Compound  Space group  System  Functional  Result  measured
C15 ZrCo2  Fd-3m  (100) surface, ending in Zr over 2 Co and, on the other side, ending in 2 Co over Zr  r2SCAN meta-GGA  average surface energy 2.43 J/m2; tensile surface stress averaged over both faces and all in-plane directions 1.8 N/m  -
Sc3AlO  Cmcm  (001) surface, ending in ScAl over Sc and, on the other side, ending in Sc over O  r2SCAN meta-GGA  average surface energy 1.45 J/m2; tensile surface stress averaged over both faces and all in-plane directions 2.3 N/m  -
LaYbSe3  Cmcm, orthorhombic  (001) surface, top layer Se, then Yb and, on the other side, top layer LaSe, then Se  r²SCAN+rVV10  average surface energy 0.87 J/m2; tensile surface stress averaged over both faces and all in-plane directions -0.5 N/m  -
Fe5Ga2B2  Cmce  (110) surface, ending in Fe over Fe and B and, on the other side, ending in Fe over B  r2SCAN meta-GGA  average surface energy 1.96 J/m2; tensile surface stress averaged over both faces and all in-plane directions 3.3 N/m  -
TiPd6In  P4/mmm, tetragonal  (101) surface, top layer 1.5 Pd (out of 2 Pd), then TiPd and, on the other side, top layer 0.5 Pd (out of 2 Pd), then PdIn, 2 Pd and TiPd  r2SCAN meta-GGA  average surface energy 1.83 J/m2; tensile surface stress averaged over both faces and all in-plane directions 1.5 N/m  -
thiospinel CuIr2S4  -  (100) surface, top layer a half layer of Cu, then 2 S  r2SCAN meta-GGA  average surface energy 0.91 J/m2; tensile surface stress averaged over both faces and all in-plane directions -0.7 N/m  -
MgMnV(PO4)2F2  P-1, triclinic  (001) surface, top layer O, then V and, on the other side, top layer O, then PF, O and O  r2SCAN meta-GGA  average surface energy 1.14 J/m2; tensile surface stress averaged over both faces and all in-plane directions -1.3 N/m  -
BaCa2Mg9  R-3m, rhombohedral  (10-11) surface, top layer a half layer of Ca, then Mg  r2SCAN meta-GGA  average surface energy 0.71 J/m2; tensile surface stress averaged over both faces and all in-plane directions 0.3 N/m  -
CaZn5  P6/mmm  (0001) surface, ending in CaZn2 over 3 Zn and, on the other side, ending in 3 Zn over CaZn2  r2SCAN meta-GGA  average surface energy 1.20 J/m2; tensile surface stress averaged over both faces and all in-plane directions 1.6 N/m  -
HfNbO4  I41md, tetragonal  (310) surface, top layer 2 O, then HfNb and, on the other side, top layer 2 O, then 2 O, HfNb and 2 O  r2SCAN meta-GGA  average surface energy 1.13 J/m2; tensile surface stress averaged over both faces and all in-plane directions 1.3 N/m  -
C40 NbSi2  P6222  (10-11) surface, ending in 2 Si over Si and, on the other side, ending in Si over NbSi  r2SCAN meta-GGA  average surface energy 2.13 J/m2; tensile surface stress averaged over both faces and all in-plane directions 1.5 N/m  -
Ba3Sc2WO9  P-3m1  (01-11) surface, ending in O over Ba3O and, on the other side, ending in Sc2WO6 over O  r2SCAN meta-GGA  average surface energy 1.16 J/m2; energy of occupied surface states above the valence band maximum 0.60 eV; depth of empty surface states below the conduction band minimum 0.14 eV; tensile surface stress averaged over both faces and all in-plane directions 1.6 N/m  -
GeSi64  P-43m, cubic  (100) surface, top layer Si (out of 8 Si), then 8 Si, 8 Si and 8 Si and, on the other side, top layer 7 Si (out of 8 Si), then GeSi8, 8 Si and 8 Si  r2SCAN meta-GGA  average surface energy 1.27 J/m2; tensile surface stress averaged over both faces and all in-plane directions 0.9 N/m  -
LaPt2B  P6222, hexagonal  (10-10) surface, top layer 2 Pt, then LaB and, on the other side, top layer Pt, then La2B2  r2SCAN meta-GGA  average surface energy 1.52 J/m2; tensile surface stress averaged over both faces and all in-plane directions 1.2 N/m  -
Ni5Ga3  Cmmm, orthorhombic  (010) surface, top layer Ga, then 2 Ni and, on the other side, top layer Ni3Ga, then Ga  r2SCAN meta-GGA  average surface energy 1.88 J/m2; tensile surface stress averaged over both faces and all in-plane directions 2.7 N/m  -
BaAg2GaSn  Imm2, orthorhombic  (011) surface, top layer Ag, then Ag and Ga and, on the other side, top layer Ba, then Sn  r2SCAN meta-GGA  average surface energy 0.77 J/m2; tensile surface stress averaged over both faces and all in-plane directions 0.0 N/m  -
LaMnCoSi2  I-4m2  (101) surface, ending in Mn over Si and, on the other side, ending in La over Co  r2SCAN meta-GGA  average surface energy 1.64 J/m2; tensile surface stress averaged over both faces and all in-plane directions 1.0 N/m  -
SrPdCuAl  R3m, rhombohedral  (10-11) surface, top layer a half layer of Al, then Pd and, on the other side, top layer a half layer of Al, then Cu  r2SCAN meta-GGA  average surface energy 1.17 J/m2; tensile surface stress averaged over both faces and all in-plane directions 0.5 N/m  -
ordered Ge0.3125Si0.6875  Cm, monoclinic  (001) surface, top layer Ge, then Ge and Ge and, on the other side, top layer Si, then Si, Ge, Si, Si, Si, Si, Si and Si  r2SCAN meta-GGA  average surface energy 1.39 J/m2; depth of empty surface states below the conduction band minimum 0.57 eV; tensile surface stress averaged over both faces and all in-plane directions 1.1 N/m  -
La3AgSiS7  P63, hexagonal  (10-11) surface, top layer S, then a half layer of S, Ag, La (out of LaS) and La2S2 and, on the other side, top layer S (out of LaS), then a half layer of S, La and SiS  r2SCAN meta-GGA  average surface energy 0.69 J/m2; energy of occupied surface states above the valence band maximum 0.92 eV; tensile surface stress averaged over both faces and all in-plane directions 0.2 N/m  -
InGaAsP  R3m, rhombohedral  (01-18) surface, top layer GaAs, then InP and, on the other side, top layer InP, then GaAs  r²SCAN+rVV10  average surface energy 0.72 J/m2; tensile surface stress averaged over both faces and all in-plane directions 0.8 N/m  -
Cu2PtO5  C2/c  (132) surface, ending in half a plane of Cu2PtO5 over Cu2PtO5 and Cu2PtO5  r2SCAN meta-GGA  average surface energy 1.45 J/m2; tensile surface stress averaged over both faces and all in-plane directions 1.0 N/m  -
Eu2Rh5B4  Fmmm, orthorhombic  (001) surface, top layer 2 B, then Eu and, on the other side, top layer 3 Rh, then 2 B  r2SCAN meta-GGA  average surface energy 2.29 J/m2; tensile surface stress averaged over both faces and all in-plane directions 1.0 N/m  -
Sm2Co7B3  P6/mmm, hexagonal  (10-10) surface, top layer Sm4Co4, then CoB3 and, on the other side, top layer CoB3, then 8 Co  r2SCAN meta-GGA  average surface energy 2.29 J/m2; tensile surface stress averaged over both faces and all in-plane directions 1.5 N/m  -
CdInSbTe  R3m, rhombohedral  (01-18) surface, top layer CdInSbTe, then CdInSbTe  r²SCAN+rVV10  average surface energy 0.46 J/m2; tensile surface stress averaged over both faces and all in-plane directions 0.4 N/m  -
Ba12Ga3O4  Im-3, cubic  (100) surface, top layer Ba4Ga2 (out of Ba4Ga3), then 2 Ba and, on the other side, top layer Ga (out of Ba4Ga3), then 2 Ba  r²SCAN+rVV10  average surface energy 0.59 J/m2; tensile surface stress averaged over both faces and all in-plane directions 0.5 N/m  -
LaMo6Se4S4  P1  (010) surface, ending in half a plane of La over S and, on the other side, ending in half a plane of La over Se  r2SCAN meta-GGA  average surface energy 0.66 J/m2; tensile surface stress averaged over both faces and all in-plane directions -1.2 N/m  -
HgZnTe2  P-4m2  (100) surface, ending in HgTe over ZnTe and, on the other side, ending in ZnTe over HgTe  r²SCAN+rVV10  average surface energy 0.34 J/m2; tensile surface stress averaged over both faces and all in-plane directions 0.4 N/m  -
RuIrO4  I41md, tetragonal  (101) surface, top layer O, then RuO2, O and Ir and, on the other side, top layer Ru, then O and IrO2  r2SCAN meta-GGA  average surface energy 2.37 J/m2; tensile surface stress averaged over both faces and all in-plane directions -0.4 N/m  -
BaAgInGe2  I-4m2, tetragonal  (101) surface, top layer a half layer of Ba, then Ag and, on the other side, top layer a half layer of Ba, then In  r2SCAN meta-GGA  average surface energy 0.62 J/m2; tensile surface stress averaged over both faces and all in-plane directions 1.3 N/m  -
14H-SiC  -  (10-11) surface, top layer SiC (out of Si3C3), then Si, C (out of SiC), Si (out of SiC), C, Si2C2 (out of Si3C3), Si, SiC, C, Si, C, SiC2 (out of Si2C2) and Si3C3 and, on the other side, top layer Si (out of Si2C2), then SiC (out of Si3C3), C (out of SiC), Si (out of SiC), Si2C2 (out of Si3C3) and Si2C2  r2SCAN meta-GGA  average surface energy 3.98 J/m2; tensile surface stress averaged over both faces and all in-plane directions -1.0 N/m  SiC (phase not stated): mean surface energy = 2.8 J/m² (ceramic)
MnAlSi  I4mm, tetragonal  (101) surface, top layer a half layer of Si, then Mn and, on the other side, top layer a half layer of Si, then Al  r2SCAN meta-GGA  average surface energy 2.75 J/m2; tensile surface stress averaged over both faces and all in-plane directions 1.4 N/m  -